According to AM05, MgAg2Te2 in P-3m1 has a directionally averaged hole effective mass (harmonic mean) of 0.472 m_e.
According to LDA, Al3BSbAs3 in Amm2 has a directionally averaged hole effective mass (harmonic mean) of 0.230 m_e, a highest phonon frequency at q = 0 for the cell used in the calculation of 552.1 cm⁻¹ and an E_mix (ref. Al3BSb4 and Al3BAs4, both Amm2) of -45.52 meV/atom.
According to HISS, BiCuO4 in Cmmm (remark: doubtful: it relaxed to a cell whose proportions differ from the given one's by over 8%) has a calculated Eg of 0.00 eV.
At the GFN1-xTB (tight binding) level, GeSi2 in Imma (+0.5% uniaxial strain parallel to [010]) shows a volume per atom of 22.7 A^3/atom.
At the LDA level, GaAl5Sb6 in C222 shows a volume per atom of 28.3 A^3/atom.
At the HSE06 level, BaPdLi2 in R-3m shows a DOS within ~0.2 eV of EF of 0.571 states/eV per atom and a mean magnitude of the group velocity on the Fermi surface of 3.476 10⁵ m/s.
At the GGA-PBEsol level, Ta5Mo in P-3m1 shows a bulk resistivity at room temperature of 16.7 uOhm cm.
At the LDA level, MgMoSe4 in C2/c (ε_biax = -3% in the (010) plane) shows a volume per atom of 22.6 A^3/atom.
According to mBJ, MgPb3S3Se in R3m has a directionally averaged hole effective mass (harmonic mean) of 0.249 m_e.
At the GGA-PBEsol level, ordered Sc0.25Al0.75N in Amm2 shows a volume per atom of 11.4 A^3/atom.
At the GGA-PBEsol level, MgWPt2 in P4/mmm shows a lowest optical phonon frequency at Γ (imaginary shown as negative) of 95.83 cm⁻¹, an e-ph resistivity at 300 K (I ∥ ab) of 12.48 uOhm cm, a phonon-limited electrical resistivity ρc at 300 K of 15.37 uOhm cm, an electron-phonon coupling constant λ of 0.367 and an electron mean free path λ (300 K) of 9.421 nm.
According to r²SCAN, La6Cu3Ni in Amm2 (-0.5% uniaxial strain parallel to [010]) has a d_max from Ni to its first coordination shell of 3.160 Å and an avg. transverse strain εT of 0.177 %.